Calculated properties

Q: What does rev-vdW-DF2 give for Zn4TaNbN6 [Cm]?
A: The average volume per atom is 13 Å3/atom.

When Pb0.8Sn0.2Te (alloy, Fm-3m) is measured, the band gap is 0.21 eV (300 K, p-type, electrolyte contact, near-surface region, capacitance-voltage extrapolation).
Q: What does SOGGA give for rhombohedral Pb₄SnTe₅ [R3̄m, No. 166]?
A: The theoretical band gap E_g is 0.4 eV.